Computed values

compound & symmetry & functional & mean atomic volume [Å³/atom] \\
\hline
AlLiH & P4/mmm, No. 123 & r2SCAN+rVV10 & 11.3 \\